DFT results

Crystal & Space group & Method & Average band spin splitting at the Fermi energy calculated with r2SCAN [meV] \\
\hline
ScHf3N2 & P-3m1 & symmetry alone (an inversion centre) & 0.000 \\